First-principles data

Al3InAsSb3 [#6] by PBE0 (remark: doubtful: it includes the strain energy of another functional's geometry) → energy of mixing from Al4AsSb3 and In4AsSb3 in the Amm2 structure 9.592 meV/atom